SiSO (I212121) | RPA@r2SCAN | formation energy -1.85 eV/atom
NbV4Ru (Amm2) | PET-OMAD-S (machine-learned potential) | formation energy -0.16 eV/atom
SrGe2I3Br3 (Cm) | PET-MAD-S 1.6 (machine-learned potential) (remark: doubtful: it includes the strain energy of another functional's geometry) | formation energy -1.14 eV/atom
BiSO3F (P21/m) | HSE06 (remark: doubtful: it includes the strain energy of another functional's geometry) | formation energy -1.46 eV/atom
BaBi2O6 (P-31m) | r2SCAN+D4 | formation energy -1.54 eV/atom
LiYPo2 (R-3m) | r2SCAN+SOC (remark: doubtful: it includes the strain energy of another functional's geometry) | formation energy -1.15 eV/atom
HfRhPtIn (I-4m2) | PBEsol | formation energy -0.80 eV/atom
Ta2Si (Pnma) | HSE06 (remark: doubtful: it includes the strain energy of another functional's geometry) | formation energy -0.65 eV/atom [measured: Ta2Si (I4/mcm): formation enthalpy = -127 kJ/mol, or -0.438 eV/atom (298 K)]
Ta5Ru (C2/m) | OFR2 (remark: doubtful: it includes the strain energy of another functional's geometry) | formation energy -0.20 eV/atom
VMoNbS6 (Cm), 2D slab, 1-layer slab | r²SCAN (remark: doubtful: it includes the strain energy of another functional's geometry) | formation energy -1.06 eV/atom
ordered Sn0.25Si0.75STe (P1) | r2SCAN+D3(BJ) | formation energy -0.39 eV/atom
BaFe2H6 (P6/mmm) | HSE06 (remark: doubtful: it includes the strain energy of another functional's geometry) | formation energy -0.26 eV/atom